When a lone Al atom adsorbed on Pt(111) with both in-plane lattice constants expanded by 1.5% is calculated with DFT (PBEsol), the adatom–Pt bond length (shortest) at the most stable site is 2.39 Å, the vertical adatom height in the most favourable adsorption site, referenced to the clean surface's outermost atom is 1.69 Å, the Bader charge in the ground-state adsorption site is 1.49 e, the magnitude of the adatom's Hirshfeld magnetic moment (spin only) at the lowest-energy site is 0.00 Bohr magnetons and the energy in the hcp hollow less that in the fcc hollow is -0.087 eV.